Simulation summary

[PBEsol] Sc2RuZn2 [I4/mmm, #139]: density of states within about 0.4 eV of the Fermi level = 0.395 states/eV per atom
[HSE06] NaBiZr2O6 [C2/m, #12]: lattice constant a = 11.21 Å, lattice constant b = 5.741 Å, lattice constant c = 5.663 Å
[r2SCAN+SOC] HfZr2Pd [P4/mmm, #123], neutral Hf interstitial, 32 atoms/cell: density of states within about 0.4 eV of the Fermi level = 0.929 states/eV per atom
[MS-PBEl] Hf2SnSe5Te [Cm, #8] (remark: doubtful: the gap is so narrow that the bands may be crossed or inverted): calculated smallest direct gap = 0.745 eV
[SevenNet-0 (machine-learned potential)] Sc4Ru3Pd [P4/mmm, #123], Ag substitutional on Pd, sublattice concentration 1/4: substitution energy = 1.49 eV
[HSE06] CaSO4 [P6422, #181], neutral S interstitial, 54 atoms/cell: largest shift of a host atom = 1.213 Å
[SevenNet-0 (machine-learned potential)] SrCuAuSn2 [P1]: energy of mixing from SrCu2Sn2 and SrAu2Sn2 in the C2/m structure = 9.518 meV/atom
[HSE12] Al5PAsSb3 [R3m], (11-20) surface, 6.3 Å film: calculated band gap = 0.86 eV
[PBEsol] SrCaAg (110) [C2/m, #12], film 8.1 angstroms in thickness: work function = 2.57 eV
[optB88-vdW] ScNi4Cu [F-43m], neutral Sc vacancy, 24-atom cell, from the pure elements (remark: doubtful: it includes the strain energy of another functional's geometry): formation energy = 4.58 eV
[rev-vdW-DF2] SnSSe [P63mc, #186], isolated sheet, 2 layers thick: mean electron effective mass = 0.34 m_e
[PBEsol] RuB (010) [Immm, #71], film 7.4 angstroms in thickness: surface energy = 3.40 J/m2
[PBEsol] BaZn2InSn, (100) film, about 9 Å thick (on the ordered crystal's own axes), with Ga for the outermost In: work function = 3.51 eV
[PBEsol] CaRhBi [Pnma, #62]: formation energy = -0.58 eV/atom
[SevenNet-0 (machine-learned potential)] Sr4Mg3Al (110) [P4/mmm, #123], film 5.7 angstroms in thickness: surface energy = 0.20 J/m2
[HSE06] NaAlSe2 [C2/c, #15]: lattice constant a = 8.737 Å, lattice constant b = 9.290 Å, lattice constant c = 6.227 Å, density = 3.401 g/cm³, mean distance to the nearest neighbour = 2.534 Å, β of the conventional cell = 126.5 °